r²SCAN gives CaMg2 in #227 a density of 1.73 g/cm³, an energy above competing phases of -50 meV/atom, a cohesive energy of 1.96 eV/atom and a states at Fermi level of 0.60 per eV per atom.
r²SCAN gives LuBeGe in P63/mmc a shear modulus of 88 GPa and a Young's modulus of 204 GPa.
r2SCAN+rVV10 predicts that alpha-Cs3Sb2Cl9 in #164 has a density of 3.55 g/cm³, an energy above competing phases of -17 meV/atom and a cohesive energy of 3.13 eV/atom.
r²SCAN predicts that Li2IrCuZn2 in #164 has a shear modulus of 32 GPa and a Young's modulus of 85 GPa.
r2SCAN+U predicts that FeS2O6F2 in #5 has a largest atomic moment of 3.50 μB, a magnetisation of 0.00 T and a lead of parallel spins over the best other order of -2 meV per magnetic atom.
r²SCAN gives RbV2Se2F in #123 a density of 4.60 g/cm³, an energy above competing phases of 23 meV/atom and a cohesive energy of 4.31 eV/atom.
r2SCAN+D3 gives OsC3O3I3 in #2 (species: CO, start: crystal) (remark: the crystal is unstable) an energy to give off CO of 1.30 eV per molecule.
r²SCAN predicts that Pt2CoGa in #123 has a volume of 14 Å³ per atom.
r²SCAN gives RbNaTa2O6 in #123 a shear modulus of 119.1 GPa and a Young's modulus of 300 GPa.
r2SCAN+U predicts that Cs3NiO2(O2)2 in #2 (remark: the magnetic order is undecided) has a largest atomic moment of 0.79 μB, a magnetisation of 0.10 T and a lead of parallel spins over the best other order of 0.0 meV per magnetic atom.
r²SCAN gives Sr2NiIrO6 in #225 a magnetic moment of 0.0 μB per atom.
r2SCAN+rVV10 gives half-Heusler MnPtBi a volume of 21 Å³ per atom.
r²SCAN gives Ba3In2Pb2 in #71 a formation energy of -0.7 eV per atom.
LAK gives Li4ZnP2 in #160 a formation energy of -0.7 eV per atom.
HSEsol predicts that BeAl2Se4 in #160 has a magnetic moment of 0.0 μB per atom.
r2SCAN+rVV10 predicts that Li6Si2O7 in #113 has a shear modulus of 50 GPa and a Young's modulus of 121 GPa.